| formula | space group | method | remark | conduction-band effective mass [m_0] |
|---|---|---|---|---|
| CrAlSe3 | P21/m | PBEsol+U+SOC | doubtful | 1.18 |
| ScInSi2O7 | C2 | DFT (PBEsol) | - | 0.52 |
| ordered MgAl0.5Ga1.5Te4 | C2, monoclinic | DFT (PBEsol) | - | 0.46 |
| Bi5SbTe2S7 | Cm, monoclinic | rev-vdW-DF2 | - | 0.14 |